DFT results

When KSeO$_{4}$ (P-1) is calculated with DFT-PBEsol, the energy of formation is -1.02 eV/atom.
When ordered Mg$_{0.5}$Cd$_{0.5}$B$_{2}$ (Fmmm) is calculated with DFT-r2SCAN, the energy of formation is 0.17 eV/atom.